- additional iridium atom in the amorphous Cu₅₀Ta₅₀ matrix, inserted into the largest voids, then relaxed, average over sites: DFT (r2SCAN) (remark: not checked against measurements; a learned potential made the glass; other atoms move most in some hops) solution energy at the easiest hop's saddle (against bulk Ir) 0.99 eV